1. Dy$_2$Ni$_2$Al intermetallic in No. 71, (1 0 1) face, terminated by Dy over 2 Ni: r²SCAN work function φ 2.62 eV
2. barium nickel phosphide BaNi$_2$P$_2$ in No. 139, (1 0 1) face, terminated by half a plane of Ba over Ni: r²SCAN work function φ 2.46 eV